Computed values

[DFT (r2SCAN)] Ge:C (Fd-3m, 3.12 at.% substitutional, N_C = 1.4×10²¹ cm⁻³), periodic charge-neutral doping, pristine r2SCAN lattice constants, SOC not included, using the L-valley conduction band edge (remark: the same calculation in HSE06 missed its lab check; other states lie between the host-like edges; the band edge that is followed isn't the host's outermost in this method; the doped cell is a semimetal): calculated change in the band gap on doping (between the host-like band edges) = -0.120 eV
[DFT-PBEsol] P42/nmc-phase ZrO2 whose cation sites are 6.25% La and whose O sites are 1.56% vacant, the vacancies compensating the dopant, coherent with the (001) plane of the polar phase at 0% biaxial strain, in its own most stable orientation, one SQS supercell (Zr30La2O63) (remark: the same calculation in r2SCAN+rVV10 missed its lab check; functionals disagree widely): mean static permittivity (at fixed strain) = 60.5, static permittivity normal to the film (at fixed strain, with its fourfold axis in the film's plane) = 75.0, lowest principal static permittivity (at fixed strain) = 21.6, middle principal static permittivity (at fixed strain) = 65.5, highest principal static permittivity (at fixed strain) = 94.4
[r2SCAN+rVV10] C adatom on Ta(110) (remark: the saddle lies beneath the surface): distance to the nearest Ta atom (at the easiest hop's saddle) = 1.96 Å, height above the clean surface's outermost atom (at the easiest hop's saddle) = -0.45 Å, Bader charge (at the easiest hop's saddle) = -1.74 e, magnitude of its Hirshfeld spin moment (at the easiest hop's saddle) = 0.00 μB
[DFT (r2SCAN)] beta-Si3N4, substitutional Hf impurity at the Si site (remark: the spin is unsure): unpaired electrons (charge 0) = 0.0, unpaired electrons (charge -1) = 1, unpaired electrons (charge -2) = 0.0, unpaired electrons (charge -4) = 0.0, local moment on the Hf atom (charge -1, in its PAW sphere) = 0.35 μB